- reactant complex (RC) for the ligand-exchange reaction TaF5 + SiH3N(CH3)2 → Ta(N(CH3)2)F4 + SiH3F in the gas phase, S = 0: ωB97X-D3(BJ) r_Si–F (bond formed during the reaction) 2.76 Å, Si–F Mayer BO (bond made in the reaction) 0.05
- gaseous SiF3I⁺, doublet, cation of: trifluoroiodosilane: ωB97X-D3(BJ) center–ligand internuclear distance R(Si–F) 1.548 Å, Si–I distance 2.533 Å, smallest ∠(F–Si–F) 114 deg, max. bond angle F-Si-F 115 deg, F-Si-I bond angle (min.) 101 deg, widest F–Si–I angle 105 deg